Simulation summary

crystal & symmetry & system & functional & result \\
\hline
TiSn2 & Fddd & neutral Ti vacancy, 36-atom cell, Ti-rich & r²SCAN & formation energy 1.79 eV \\
francium silver gold chloride Fr2AgAuCl6 & I4/mmm & - & GGA-PBEsol & volume 29.1 Å³/atom \\
Nb-Rh compound Nb3Rh & Pm-3n & Au incorporated on the Rh sublattice (AuRh), 25% Au-doped & HSE & density of states within about 0.4 eV of the Fermi level 0.736 states/eV per atom \\
Cr-Au compound CrAu8 & I4/mmm & (110) slab, slab thickness = 12.2 Å & GGA-PBEsol & surface energy 1.11 J/m2 \\
Ba-Al compound Ba3Al5 & P63/mmc & - & r²SCAN & density of states within about 0.4 eV of the Fermi level 0.426 states/eV per atom \\
strontium hafnium lead oxide Sr2HfPbO6 & P21/c & - & SevenNet-0+D3(BJ) (machine-learned potential) & formation energy -2.69 eV/atom \\
titanium gallium oxide Ti3GaO & Cmcm & - & r²SCAN & density of states within about 0.4 eV of the Fermi level 0.625 states/eV per atom \\
LaZr8 & I4/mmm & (001) surface, 6.8 Å film & HSE & density of states within about 0.2 eV of the Fermi level 1.382 states/eV per atom \\